First-principles data

formula	case	functional	remark	initial-state In 1s binding-energy shift (relative to its element's mean in the defect-free film) [eV]	initial-state In 1s binding-energy shift (relative to the same atom without the defect) [eV]
amorphous indium-gallium oxide (3:1 In:Ga)	In atom (neighbours O at 2.04, 2.05, 2.14 and 2.31 Å; nearest metal Ga at 3.09 Å; 2.71 Å from the defect) at an O vacancy (charge +2; the missing O was bonded to 2 In and 1 Ga; nearest metals Ga at 2.1 Å, In at 2.5 Å, In at 2.7 Å, In at 3.1 Å and In at 3.2 Å)	r2SCAN meta-GGA	not checked against measurements; a learned potential made the glass; without the cell's charged background, about 0.2 eV higher per unit of positive charge; with the core hole its sign may differ	0.87	0.69